Computed values

NiLi₂P₄O₁₂ (P-1) (element: Li) was studied in HSE06 hybrid DFT, where its mean Li–host binding energy equals 5.90 eV, its mean deinsertion voltage from the starting composition to the Li-free host equals 5.90 V, its ΔV/V0 on Li insertion (V0 = volume of the Li-free host) equals 12.7 %, its energy of the fully Li-extracted structure relative to competing phases equals 141 meV per atom and its calculated energy gap Eg of the framework with all Li atoms removed equals 2.58 eV.